Task: estimate the r²SCAN+U result for PdTi16V7O40 (P-1, #2).
Answer: average volume per atom 11 Å³/atom

Task: estimate the r2SCAN meta-GGA result for Ba5Nb5O14 (P2/m).
Answer: average volume per atom 14 Å³/atom

Task: estimate the r²SCAN+U result for TaV2O6 (P1).
Answer: average volume per atom 11 Å³/atom

Q: What does r2SCAN meta-GGA give for GaZr2CS2 (P-3m1)?
A: The average volume per atom is 17 Å³/atom.

Task: estimate the DFT (PBEsol) result for RhAu2Hg2Cd3 (C2/m).
Answer: average volume per atom 20 Å³/atom

Task: estimate the HSE06 hybrid DFT result for W11TeO36 (P4mm).
Answer: average volume per atom 14 Å³/atom

Task: estimate the r2SCAN meta-GGA result for ordered Mg0.2Cd0.8O (C2/m, #12).
Answer: average volume per atom 12 Å³/atom

Task: estimate the r²SCAN+rVV10 result for Rb5Ag42 (P4/mmm, #123).
Answer: average volume per atom 23 Å³/atom